Simulation summary

| crystal | space group | case | functional | remark | result |
|---|---|---|---|---|---|
| KHCl2 | C2/c | - | DFT (r2SCAN) | - | E_f -1.40 eV atom⁻¹ |
| ZrGe | Pnma | - | DFT (r2SCAN) | - | average volume per atom 18.8 A^3/atom |
| MgZnSe₂ | No. 31 | - | DFT (r2SCAN) | - | direction-averaged optical dielectric constant 5.052; static refractive index n(0) averaged over directions 2.248 |
| Ti₃C₂N | No. 164 | - | DFT (r2SCAN) | - | frequency of the lowest Γ-point optical mode (negative values denote imaginary frequencies) 182.6 cm^-1 |
| Ti₂Ir | No. 139 | - | DFT (r2SCAN) | - | crystallographic density Dx 10.46 g/cm^3; mean nearest-neighbour distance 2.681 Å; unit-cell edge length a 3.063 Å; cell parameter along the c axis 9.747 Å; mean bond length between the Ir site and its 8 nearest neighbours 2.681 Å |
| AlSiP | No. 160 | +2.25% biaxial strain in (112̄0), no Poisson relaxation | DFT (PBEsol) | - | E_strain 13.15 meV per atom; average in-plane stress (tensile positive) 4.406 GPa |
| CaAg₂S₂ | No. 164 | - | DFT (r2SCAN) | - | effective mass of electrons 0.20 m0 |
| LaHfNbO₆ | No. 163 | (0001)-plane biaxial strain: +1% | DFT (PBEsol) | - | frequency of the lowest Γ-point optical mode (negative values denote imaginary frequencies) 65.54 cm^-1; direction-averaged optical dielectric constant 4.743; static refractive index n(0) averaged over directions 2.178; Δn (ne − no) -0.218 |
| HfNiCuIn | F-43m | -1% biaxial strain in the (001) plane | DFT (r2SCAN) | - | frequency of the lowest Γ-point optical mode (negative values denote imaginary frequencies) 130.3 cm^-1 |
| TaPt₂ | No. 63 | - | DFT (PBEsol) | - | DOS within ~0.4 eV of EF 0.472 states/eV per atom |
| In₆PAs₄Sb | No. 25 | - | DFT (PBEsol) | - | Debye temperature from elastic constants 232.9 K |
| Sr2ZrTiN4 | P4mm | on the lattice of Ba2ZrTiN4 | DFT (r2SCAN) | doubtful: two programs disagree under PBEsol | direction-averaged optical dielectric constant 6.622; static refractive index n(0) averaged over directions 2.573 |